According to r²SCAN, Ag2 Sb1 (space group C2/c) (remark: without LO-TO splitting) has a highest zone-center phonon frequency of 131 cm⁻¹.

At the HSE06 level, Hf3TaPd2Si4 (space group Cm) shows a density of states within about 0.4 eV of the Fermi level of 0.365 states/eV per atom and an energy of mixing from Hf2PdSi2 and Ta2PdSi2 in the Immm structure of -2.786 meV/atom.

At the r²SCAN level, As1 In5 N2 P2 (space group R3m) ((0001) in-plane biaxial strain of +0.8%) shows a lattice constant a of 3.964 Å, a lattice constant c of 48.83 Å, a density of 5.539 g/cm³, a mean distance to the nearest neighbour of 2.345 Å, a shortest distance from P to its first shell of neighbours of 2.490 Å and a longest distance from P to its first shell of neighbours of 2.547 Å.

According to r2SCAN+D3(BJ), ordered In$_{0.5}$Ga$_{0.5}$Se$_{0.75}$Te$_{0.25}$ (space group Cm) ((100) in-plane biaxial strain of +2%) has a lattice constant a of 16.54 Å, a lattice constant b of 4.056 Å, a lattice constant c of 7.040 Å, a density of 5.213 g/cm³, a mean distance to the nearest neighbour of 2.555 Å and a shortest distance from Ga to its first shell of neighbours of 2.470 Å.

At the SOGGA level, Al1 Au3 (space group Imm2) shows a density of states within about 0.2 eV of the Fermi level of 0.285 states/eV per atom and a mean Fermi velocity of 9.884 10⁵ m/s.

According to PBEsol, Ge8 Pb3 Sn1 (space group Cm) (remark: doubtful) has an energy of mixing from SnGe2 and PbGe2 in the Imma structure of 7.040 meV/atom.

At the HISS level, YRu2Si2 (space group Fmmm) shows a density of states within about 0.4 eV of the Fermi level of 0.319 states/eV per atom.

According to LDA, Cd2 Ga1 Li1 S4 (space group I$\bar{4}$2m) has a mean electron effective mass of 0.20 electron masses.

According to r²SCAN, H6 Hf1 K2 (space group P$\bar{6}$2m) ((0001) in-plane biaxial strain of +1%) has a lowest optical phonon at the zone centre (negative if imaginary) of 83.68 cm⁻¹, a mean electronic relative permittivity of 3.502, a long-wavelength refractive index (mean over directions) of 1.871 and a birefringence (extraordinary less ordinary index) of 0.177.

At the MS0 level, Au2 Hf1 Zn1 (space group Fm$\bar{3}$m) shows a formation energy of -0.55 eV per atom.

According to LDA, SO$_2$ (sulphur dioxide) (space group Aea2) has a formation energy of -1.29 eV per atom.

According to PBE0, Ga1 In2 N3 (space group P3m1) has a theoretical band gap of 1.58 eV.